Simulation summary

At the transition-state theory on HSE06-D3(BJ)//r²SCAN+rVV10 level, the etch step (*Si)2(*SiF)SiF + MeOH(g) → (*Si)2(*SiF)Si(OCH3) + HF(g) (MeOH replacing F) on F-Si(100) surface (2×1, 1 F on each dimer atom) (1.18 nm² cell) (remark: r2SCAN+rVV10 missed its lab check on barriers) shows a log10 of the reaction rate per free site in s⁻¹ from the gas phase at 1 Torr and 25 °C of -5.2, a log10 of the reaction rate per free site in s⁻¹ from the gas phase at 1 Torr and 250 °C of -2.3, a log10 of the reaction rate per free site in s⁻¹ from the gas phase at 1 Torr and 600 °C of -0.7, a log10(k/s⁻¹) for barrier crossing from the adsorbed state at 25 °C of -1.2, a log10(k/s⁻¹) for barrier crossing from the adsorbed state at 250 °C of 4.6 and a log10(k/s⁻¹) for barrier crossing from the adsorbed state at 600 °C of 7.6.
At the transition-state theory on RPBE//r²SCAN+rVV10 level, the etch step (*O)3Si(CF3) + H2O(g) → (*O)2Si(CF3)(OH) + *OH (H2O breaking the Si-O back bond) on α-cristobalite SiO$_{2}$(101) surface with 4.9 single silanols/nm² (1.63 nm² cell) (remark: r2SCAN+rVV10 missed its lab check on barriers; a higher saddle may lie on the way) shows a log10 of the reaction rate per free site in s⁻¹ from the gas phase at 1 Torr and 25 °C of -20.7, a log10 of the reaction rate per free site in s⁻¹ from the gas phase at 1 Torr and 250 °C of -11.0, a log10 of the reaction rate per free site in s⁻¹ from the gas phase at 1 Torr and 600 °C of -5.8 and a log10(k/s⁻¹) for barrier crossing from the adsorbed state at 25 °C of -12.6.